Simulation summary

Q: What does scalar-relativistic r2SCAN give for an isolated pair of neutral K and W atoms (lowest electronic state found)?
A: The energy of the highest occupied orbital at an internuclear distance of 2.2 Å is -3.40 eV, the energy of the highest occupied orbital at an internuclear distance of 2.4 Å is -3.27 eV, the energy of the highest occupied orbital at an internuclear distance of 2.6 Å is -3.20 eV and the energy of the highest occupied orbital at an internuclear distance of 2.8 Å is -3.16 eV.

Q: What does scalar-relativistic r2SCAN give for a neutral Ar atom interacting with a neutral Os atom in vacuum (lowest of the calculated electronic states)?
A: The energy of the highest occupied orbital at an internuclear distance of 0.3 Å is -5.62 eV, the energy of the highest occupied orbital at an internuclear distance of 0.35 Å is -6.70 eV, the energy of the highest occupied orbital at an internuclear distance of 0.4 Å is -6.50 eV, the energy of the highest occupied orbital at an internuclear distance of 0.45 Å is -6.53 eV, the energy of the highest occupied orbital at an internuclear distance of 0.5 Å is -6.71 eV and the energy of the highest occupied orbital at an internuclear distance of 0.6 Å is -6.79 eV.

Q: What does scalar-relativistic r2SCAN give for a neutral S atom interacting with a neutral Ga atom in vacuum (lowest of the calculated electronic states)?
A: The energy of the highest occupied orbital at an internuclear distance of 1.8 Å is -6.59 eV and the energy of the highest occupied orbital at an internuclear distance of 2 Å is -6.51 eV.

Task: estimate the scalar-relativistic r2SCAN result for a neutral Ba atom interacting with a neutral Ir atom in vacuum (lowest of the calculated electronic states).
Answer: energy of the highest occupied orbital at an internuclear distance of 0.9 Å -2.77 eV, energy of the highest occupied orbital at an internuclear distance of 1 Å -2.78 eV, energy of the highest occupied orbital at an internuclear distance of 1.1 Å -2.76 eV, energy of the highest occupied orbital at an internuclear distance of 1.2 Å -2.76 eV, energy of the highest occupied orbital at an internuclear distance of 1.3 Å -2.80 eV and energy of the highest occupied orbital at an internuclear distance of 1.4 Å -2.87 eV

Q: What does scalar-relativistic r2SCAN give for a neutral He atom interacting with a neutral Y atom in vacuum (lowest of the calculated electronic states)?
A: The energy of the highest occupied orbital at an internuclear distance of 1.3 Å is -3.53 eV, the energy of the highest occupied orbital at an internuclear distance of 1.4 Å is -3.44 eV, the energy of the highest occupied orbital at an internuclear distance of 1.5 Å is -3.37 eV, the energy of the highest occupied orbital at an internuclear distance of 1.6 Å is -3.31 eV, the energy of the highest occupied orbital at an internuclear distance of 1.8 Å is -3.24 eV and the energy of the highest occupied orbital at an internuclear distance of 2 Å is -3.20 eV.

Task: estimate the scalar-relativistic r2SCAN result for a neutral Tc atom interacting with a neutral Ag atom in vacuum (lowest of the calculated electronic states).
Answer: energy of the highest occupied orbital at an internuclear distance of 0.8 Å -3.68 eV, energy of the highest occupied orbital at an internuclear distance of 0.9 Å -4.30 eV, energy of the highest occupied orbital at an internuclear distance of 1 Å -4.25 eV, energy of the highest occupied orbital at an internuclear distance of 1.1 Å -4.15 eV, energy of the highest occupied orbital at an internuclear distance of 1.2 Å -4.01 eV and energy of the highest occupied orbital at an internuclear distance of 1.3 Å -3.85 eV

Q: What does scalar-relativistic r2SCAN give for a neutral Mn atom interacting with a neutral Tl atom in vacuum (lowest of the calculated electronic states)?
A: The energy of the highest occupied orbital at an internuclear distance of 2.2 Å is -4.09 eV, the energy of the highest occupied orbital at an internuclear distance of 2.4 Å is -3.80 eV and the energy of the highest occupied orbital at an internuclear distance of 2.6 Å is -3.56 eV.

Q: What does scalar-relativistic r2SCAN give for a neutral Be atom interacting with a neutral Bi atom in vacuum (lowest of the calculated electronic states)?
A: The energy of the highest occupied orbital at an internuclear distance of 1 Å is -6.35 eV, the energy of the highest occupied orbital at an internuclear distance of 1.1 Å is -6.25 eV, the energy of the highest occupied orbital at an internuclear distance of 1.2 Å is -6.09 eV, the energy of the highest occupied orbital at an internuclear distance of 1.3 Å is -5.88 eV, the energy of the highest occupied orbital at an internuclear distance of 1.4 Å is -5.65 eV and the energy of the highest occupied orbital at an internuclear distance of 1.5 Å is -5.65 eV.

Q: What does scalar-relativistic r2SCAN give for a neutral Ru atom interacting with a neutral Pb atom in vacuum (lowest of the calculated electronic states)?
A: The energy of the highest occupied orbital at an internuclear distance of 1.5 Å is -3.88 eV, the energy of the highest occupied orbital at an internuclear distance of 1.6 Å is -3.91 eV, the energy of the highest occupied orbital at an internuclear distance of 1.8 Å is -4.31 eV, the energy of the highest occupied orbital at an internuclear distance of 2 Å is -4.39 eV, the energy of the highest occupied orbital at an internuclear distance of 2.2 Å is -4.18 eV and the energy of the highest occupied orbital at an internuclear distance of 2.4 Å is -4.10 eV.

Task: estimate the scalar-relativistic r2SCAN result for a neutral He atom interacting with a neutral Zr atom in vacuum (lowest of the calculated electronic states).
Answer: energy of the highest occupied orbital at an internuclear distance of 0.7 Å -4.16 eV, energy of the highest occupied orbital at an internuclear distance of 0.8 Å -4.17 eV, energy of the highest occupied orbital at an internuclear distance of 0.9 Å -4.13 eV, energy of the highest occupied orbital at an internuclear distance of 1 Å -4.07 eV, energy of the highest occupied orbital at an internuclear distance of 1.1 Å -2.80 eV and energy of the highest occupied orbital at an internuclear distance of 1.2 Å -2.89 eV

Task: estimate the scalar-relativistic r2SCAN result for an isolated pair of neutral Ti and Br atoms (lowest electronic state found).
Answer: energy of the highest occupied orbital at an internuclear distance of 0.6 Å -3.18 eV, energy of the highest occupied orbital at an internuclear distance of 0.7 Å -3.06 eV, energy of the highest occupied orbital at an internuclear distance of 0.8 Å -3.05 eV, energy of the highest occupied orbital at an internuclear distance of 0.9 Å -3.23 eV, energy of the highest occupied orbital at an internuclear distance of 1 Å -4.09 eV and energy of the highest occupied orbital at an internuclear distance of 1.1 Å -3.69 eV

Task: estimate the scalar-relativistic r2SCAN result for a neutral Mo atom interacting with a neutral W atom in vacuum (lowest of the calculated electronic states).
Answer: energy of the highest occupied orbital at an internuclear distance of 0.35 Å -5.48 eV, energy of the highest occupied orbital at an internuclear distance of 0.4 Å -2.15 eV, energy of the highest occupied orbital at an internuclear distance of 0.45 Å -2.82 eV, energy of the highest occupied orbital at an internuclear distance of 0.5 Å -2.83 eV, energy of the highest occupied orbital at an internuclear distance of 0.6 Å -2.69 eV and energy of the highest occupied orbital at an internuclear distance of 0.7 Å -2.75 eV